ωB97M-V/SMD//B3LYP-D4 predicts that the first transition state in the aqueous cleavage of the Ga-O bond of Ga(OH)2(H2O)-OSn(OH)3 (a cluster model of an oxide of In, Ga, Zn or Sn, such as IGZO or ITO) by HF (3 further explicit waters, etchant at 1 mol/L, a path on which the metal first binds the new group; at this point: Ga-F forms and H transfer) has a Ga–O(leaving group) Wiberg bond index of 0.52, a net atomic charge of the gallium centre from intrinsic atomic orbitals of 1.38 e, a net atomic charge of the leaving O from IAO population analysis of -0.83 e and a Ga-F WBO (bond being formed) of 0.15. RPBE//rev-vdW-DF2 gives the reaction Ru(C2H5)Cp(CO)2* + O* → Ru(C2H5)(CO)2* + cyclo[CH(O)CHCHCHCH]* on Ru(10-15) (remark: this method puts whole depositions too far uphill) a ΔE_rxn (species adsorbed separately) of -0.56 eV.